Computed values

ZrTeS4 (C2/m) was studied in r2SCAN+D3(BJ), where its E_f equals -0.93 eV/atom.
Within AM05, ordered HgSn0.5Si0.5As2 (I-42m) is found to have an E_f of 0.02 eV/atom.
Within DFT-r2SCAN, LaNbS4 (C2/c) is found to have an E_f of -1.65 eV/atom.
Ba2CuZnAl2 (P-6m2) was studied in DFT-HSE06 (remark: doubtful: it includes the strain energy of another functional's geometry), where its E_f equals -0.10 eV/atom.
MnRu3Ga2 (P-3m1) was studied in DFT (LDA), where its E_f equals -0.20 eV/atom.
In2HfN2 (R-3m) was studied in SevenNet-0 (machine-learned potential) (remark: doubtful: it includes the strain energy of another functional's geometry), where its E_f equals -0.55 eV/atom.
ordered In0.5Ga0.25Al0.25Sb (I-4) was studied in DFT-HSE06 (remark: doubtful: it includes the strain energy of another functional's geometry), where its E_f equals -0.24 eV/atom.
Sr2Ni3P4 (P-4m2) was studied in DFT-PBEsol, where its E_f equals -0.82 eV/atom.
YSeF (yttrium fluoroselenide) (P63mc) was studied in DFT-PBEsol, where its E_f equals -2.79 eV/atom.
Within DFT-r2SCAN, CaO3 (Aea2) is found to have an E_f of -1.58 eV/atom.
Ga3AlN3As (Pm) was studied in SCAN (remark: doubtful: it includes the strain energy of another functional's geometry), where its E_f equals -0.49 eV/atom.
Hf2S3Te (P3m1) was studied in vdW-DF-C09, where its E_f equals -1.64 eV/atom.
Within vdW-DF2, CoCu5 (Cmmm) is found to have an E_f of 0.10 eV/atom.
ordered InP0.5Sb0.5 (Pmn21) was studied in DFT (LDA) (remark: doubtful: it includes the strain energy of another functional's geometry), where its E_f equals -0.10 eV/atom.
Cu2PbSe2Te (Imm2) was studied in DFT-PBEsol, where its E_f equals -0.12 eV/atom.
Sc2GeS (P63/mmc) was studied in MACE-MPA-0 (machine-learned potential), where its E_f equals -1.29 eV/atom.
Zr3N4 (C2/m) was studied in MS2 (remark: doubtful: it includes the strain energy of another functional's geometry), where its E_f equals -1.67 eV/atom.
Al2AsSb (I-42d) was studied in WC (remark: doubtful: it includes the strain energy of another functional's geometry), where its E_f equals -0.29 eV/atom.
Sr3LaFe4C4 (I4mm) was studied in DFT-PBEsol, where its E_f equals -0.15 eV/atom.
Within DFT-r2SCAN, Sr3Sc2O5Te (P4/mmm) is found to have an E_f of -3.23 eV/atom.
Within mBEEF, spinel hafnium(IV) nitride is found to have an E_f of -1.83 eV/atom.
TiMoS2Te2 (P3m1) was studied in r2SCAN+rVV10 (remark: doubtful: it includes the strain energy of another functional's geometry), where its E_f equals -0.83 eV/atom.
Within TPSS, MgSiO3 (R3c) is found to have an E_f of -2.74 eV/atom. Experiment gives MgSiO3 (enstatite (α1), Pbca) a formation enthalpy of -1550 kJ/mol (298 K).
Within DFT-HSE06, ordered In0.2Ga0.8As (R3m) is found to have an E_f of -0.43 eV/atom.